bare Co(0001), C atom (bonded to 2 H and 2 C; one of 2 alike) of intact adsorbed (benzene)(1,3-cyclohexadiene)ruthenium, coverage 1.19 per nm²
functional: RPBE ΔSCF on r2SCAN+rVV10 geometries
remark: not checked against measurements; partly dissociated, with a bond stretched by over 18%; the hole is probably overscreened in this small cell; a charge-transfer final state, so the main line may lie higher
core-level C 1s binding-energy shift (relative to C bonded to 2 H and 2 C in gaseous Ru(C6H6)(chd), after adding the adsorbate-free surface's work function): -0.10 eV

bare monoclinic-phase HfO2 (-111) substrate, C atom (bonded to 3 H and C; one of 2 alike) of intact adsorbed iPrOH, coverage = 0.76/nm2
functional: PBEsol ΔSCF on r2SCAN+rVV10 geometries
remark: not checked against measurements
core-level C 1s binding-energy shift relative to C bonded to 3 H and C in gaseous iPrOH, a mean over 2 such atoms: -0.34 eV

clean amorphous Al2O3 surface, C atom (in C2H6Ga; bonded to 3 H and Ga; one of 2 alike) of reacted GaMe3 (split into C2H6Ga (on O) and CH3 (on Al)), coverage = 0.90/nm2
functional: HSE06 ΔSCF on r2SCAN+rVV10 geometries
remark: not checked against measurements; one small patch, and a learned potential made the glass; other products may be lower
C 1s CLS (ref.: C bonded to 3 H and Ga in GaMe3 gas): -0.36 eV

amorphous SiO2 with 4.1 Si-CH3 per nm², C atom (in a molecule with no bond to the surface; bonded to 3 H and N; one of 6 alike) of intact adsorbed HfCp(NMe2)3, coverage 0.69 per nm²
functional: PBEsol ΔSCF on r2SCAN+rVV10 geometries
remark: not checked against measurements; one small patch, and a learned potential made the glass
C 1s binding energy shift vs. C bound to 3 H and N in HfCp(NMe2)3 vapor: -0.90 eV

ZrO2(-111) (monoclinic, hydroxylated, bridging OH at 4.5 nm⁻²), C atom (bonded to H, 2 C and Hf; one of 2 alike) of intact adsorbed HfCp(NMe2)3, coverage = 0.75/nm2
functional: HSE06 ΔSCF on r2SCAN+rVV10 geometries
remark: not checked against measurements; partly dissociated, with a bond stretched by over 18%; at best metastable, as a reacted form is lower; a bond of the surface opens
C 1s binding energy shift relative to C bonded to H, 2 C and Hf in gas-phase HfCp(NMe2)3: -1.70 eV

amorphous Si3N4 (NH2: 4.3 nm⁻², NH: 4.3 nm⁻²), C atom (bonded to 3 H and N; one of 8 alike) of intact adsorbed Ti(NMe2)4, coverage = 0.86/nm2
functional: r2SCAN ΔSCF on r2SCAN+rVV10 geometries
remark: not checked against measurements; one small patch, and a learned potential made the glass; the surface is metastable, as it has a lower form; partly dissociated, with a bond stretched by over 18%; a bond of the surface opens
C 1s binding energy shift with respect to C bonded to 3 H and N in gaseous tetrakis(dimethylamido)titanium, average of 8 such atoms: -0.82 eV
initial-state part of the C 1s shift (relative to C bonded to 3 H and N in gaseous Ti(NMe2)4, a mean over 8 such atoms): 0.19 eV
final-state (screening) part of the C 1s shift (relative to C bonded to 3 H and N in gaseous Ti(NMe2)4, a mean over 8 such atoms): -1.01 eV

bare cubic TaN(100), distorted, C atom (bonded to 3 H and Pt, and to Ta of the surface) of intact adsorbed Pt(MeCp)Me3, coverage 0.65 per nm²
functional: PBEsol ΔSCF on r2SCAN+rVV10 geometries
remark: not checked against measurements; the thin slab distorts; the surface is metastable, as it has a lower form; partly dissociated, with a bond stretched by over 18%; the slab is probably too thin, so it may be 0.4 eV off
C 1s XPS chemical shift vs. C bonded to 3 H and Pt in gas-phase (MeCp)PtMe3 (adsorbate-free surface work function added): -1.85 eV

bare Cu(111) surface, C atom (bonded to 2 H and 2 C; one of 2 alike) of intact adsorbed BuOH, coverage = 1.14/nm2
functional: PBEsol ΔSCF on r2SCAN+rVV10 geometries
remark: not checked against measurements; the hole is probably overscreened in this small cell
core-level C 1s binding-energy shift (relative to C bonded to 2 H and 2 C in gaseous BuOH, a mean over 2 such atoms, after adding the adsorbate-free surface's work function): -0.84 eV

bare Mo(110) surface, C atom (bonded to 3 H and C) of intact adsorbed Si(nPr)(OMe)3, coverage = 0.65/nm2
functional: RPBE ΔSCF on r2SCAN+rVV10 geometries
remark: not checked against measurements; at best metastable, as a reacted form is lower; a charge-transfer final state, so the main line may lie higher
core-level C 1s binding-energy shift (relative to C bonded to 3 H and C in gaseous Si(nPr)(OMe)3, after adding the adsorbate-free surface's work function): 0.45 eV

bare Ru(0001) surface, C atom (in C14H18Ru; bonded to H, 2 C and Ru; one of 4 alike) of reacted Ru(EtCp)2 (rearranged), coverage = 0.99/nm2
functional: PBEsol ΔSCF on r2SCAN+rVV10 geometries
remark: not checked against measurements; other products may be lower
core-level C 1s binding-energy shift (relative to C bonded to H, 2 C and Ru in gaseous Ru(EtCp)2, a mean over 8 such atoms, after adding the adsorbate-free surface's work function): -0.25 eV